{"formula": "CeCuAsH", "sg": "P-3m1", "xc": "HSE06 hybrid DFT", "calculated least direct gap [eV]": 0.36}
{"formula": "Li3Rh2Zn", "sg": "Fddd", "xc": "r2SCAN meta-GGA", "electrons per atom (filled shells, Rh 4d)": 8.7, "band centre from the Fermi level (filled shells, Rh 4d) [eV]": -2.18, "electrons per atom (filled shells, Zn 3d)": 10, "band centre from the Fermi level (filled shells, Zn 3d) [eV]": -7.21}
{"formula": "Sr3Ga4", "sg": "Immm", "xc": "r2SCAN meta-GGA", "reflectance (450 nm) [%]": 43, "reflectance (550 nm) [%]": 46, "reflectance (633 nm) [%]": 50, "reflectance (650 nm) [%]": 51}
{"formula": "Sr5SnGe2", "sg": "I4/mcm", "xc": "r2SCAN meta-GGA", "wavelength (dip in reflectance) [nm]": 720, "reflectance (dip in reflectance) [%]": 37}
{"formula": "Ba2ZnS2F2", "sg": "P-4m2", "xc": "r2SCAN meta-GGA", "distance to the next valence band [eV]": 0.00}
{"formula": "La3Rh7Pt2", "sg": "R-3m", "xc": "r2SCAN meta-GGA", "formation energy [eV per atom]": -0.67}
{"formula": "La2MgRh2", "sg": "P4/mbm", "xc": "r2SCAN meta-GGA", "unscreened plasma energy of free electrons [eV]": 2.30, "least unscreened plasma energy over polarisations [eV]": 1.63, "lowest plasmon [eV]": 10.85, "plasmonic quality −ε1/ε2 at 633 nm": 0.03, "sunlight absorbed by an opaque piece [%]": 41, "daylight through a 10 nm film [%]": 20}
{"formula": "AgCuInF6", "sg": "C2/c", "xc": "r2SCAN meta-GGA", "elastic constant (C44) [GPa]": 14.0, "elastic constant (C55) [GPa]": 12.8, "elastic constant (C66) [GPa]": 14.4, "elastic constant (C15) [GPa]": 2.3, "elastic constant (C25) [GPa]": -8.9, "elastic constant (C35) [GPa]": -1.0}
{"formula": "MoFeNi6", "sg": "P4/mmm", "xc": "r2SCAN meta-GGA", "nearest neighbours (Fe–Ni) [Å]": 2.50, "nearest neighbours (Ni–Ni) [Å]": 2.50, "nearest neighbours (Mo–Ni) [Å]": 2.51}
{"formula": "La4TiN5", "sg": "I4", "xc": "r2SCAN meta-GGA", "nearest neighbours (Ti–N) [Å]": 1.84, "nearest neighbours (La–N) [Å]": 2.45}
{"formula": "HfPd5", "sg": "Cmmm", "xc": "r2SCAN meta-GGA", "plasma frequency [eV]": 4.18, "rms Fermi velocity [×10⁵ m/s]": 6.16, "resistivity times mean free path [×10⁻¹⁶ Ω m²]": 18.4, "lowest plasma frequency [eV]": 3.86, "highest plasma frequency [eV]": 4.39, "resistivity times mean free path along best axis [×10⁻¹⁶ Ω m²]": 17.2}
{"formula": "Sc5Co4In", "sg": "P4/mmm", "xc": "r2SCAN meta-GGA", "bulk modulus [GPa]": 91}
{"formula": "DyCo2Si2", "sg": "I4/mmm", "xc": "r2SCAN meta-GGA", "plasma frequency [eV]": 4.04, "rms Fermi velocity [×10⁵ m/s]": 4.60, "resistivity times mean free path [×10⁻¹⁶ Ω m²]": 15.0, "lowest plasma frequency [eV]": 3.44, "highest plasma frequency [eV]": 5.02, "resistivity times mean free path along best axis [×10⁻¹⁶ Ω m²]": 10.8}
{"formula": "Cs4Pm3HoS8", "sg": "R-3m", "xc": "r2SCAN+rVV10", "nearest neighbours (Ho–S) [Å]": 2.77, "nearest neighbours (Pm–S) [Å]": 2.83, "nearest neighbours (Cs–S) [Å]": 3.46}
{"formula": "V13Cr3", "sg": "Amm2", "xc": "r2SCAN meta-GGA", "volume [Å³ per atom]": 13.1}
{"formula": "Hf3VS8", "sg": "C2/m", "xc": "r2SCAN+rVV10", "log moment slope with log volume": -0.09, "hydrostatic bulk modulus [GPa]": 29.0}
{"formula": "Mn5Co", "sg": "C2/m", "xc": "r2SCAN meta-GGA", "elastic constant (C46) [GPa]": 0.0}
{"formula": "Y3Au2In9", "sg": "Immm", "xc": "r2SCAN meta-GGA", "nearest neighbours (In–In) [Å]": 2.83, "nearest neighbours (Au–In) [Å]": 2.89, "nearest neighbours (Y–Au) [Å]": 3.19, "nearest neighbours (Y–In) [Å]": 3.25}
{"formula": "Co4ZnGa3", "sg": "R-3m", "xc": "r2SCAN meta-GGA", "nearest neighbours (Co–Ga) [Å]": 2.44, "nearest neighbours (Co–Zn) [Å]": 2.48}
{"formula": "Ca2MgRh4Ga3", "sg": "P-4m2", "xc": "r2SCAN meta-GGA", "permittivity at 633 nm (ε1)": -6.8, "permittivity at 633 nm (ε2)": 19}
{"formula": "MgMn2Te4", "sg": "Fd-3m", "xc": "r2SCAN+rVV10", "volume [Å³ per atom]": 28.6}
{"formula": "C12H13BrO2", "sg": "C2", "xc": "r2SCAN+rVV10", "electrons per atom (filled shells, C 2p)": 2.8, "band centre from the valence band top (filled shells, C 2p) [eV]": -4.50, "electrons per atom (filled shells, H 1s)": 0.7, "band centre from the valence band top (filled shells, H 1s) [eV]": -4.90, "electrons per atom (filled shells, O 2p)": 4.5, "band centre from the valence band top (filled shells, O 2p) [eV]": -3.50}
{"formula": "potassium hexachlorotechnetate (K2TcCl6)", "sg": "Fm-3m", "xc": "r2SCAN+rVV10", "electrons per atom (filled shells, K 3p)": 6.0, "band centre from the valence band top (filled shells, K 3p) [eV]": -12.11, "electrons per atom (filled shells, Tc 4d)": 5.1, "band centre from the valence band top (filled shells, Tc 4d) [eV]": -2.90, "electrons per atom (filled shells, Cl 3p)": 5.5, "band centre from the valence band top (filled shells, Cl 3p) [eV]": -2.19}
{"formula": "NaBiPo2", "sg": "R-3m", "xc": "r2SCAN+rVV10", "nearest neighbours (Bi–Po) [Å]": 3.22, "nearest neighbours (Na–Po) [Å]": 3.30}